Calculated properties

compound & case & functional & remark & trap energy E$_T$ − E$_V$ for the +2/+1 transition, referenced to the Si valence band [eV] \\
\hline
S substituting for Si near the interface between SiO$_2$ and Si(001) & 4.0 Å deep in Si, measured from interface 1 & TASK & one site in one model; one charge is only metastable; the same calculation in HSE06 missed its lab check & -0.13 \\